DFT results

1. CrAsP (C2/m, No. 12): r²SCAN Poisson ratio 0.11, hydrostatic bulk modulus 86.7 GPa, universal anisotropy index 0.63
2. TiVMn2 (Fm-3m): r²SCAN Poisson ratio 0.14, hydrostatic bulk modulus 57.5 GPa, universal anisotropy index 1.3